First-principles data

[GGA-PBEsol] TaNbC2 (Pmm2): volume = 11.3 Å³/atom
[GGA-PBE] PbSiC2 (P3m1): volume = 14.4 Å³/atom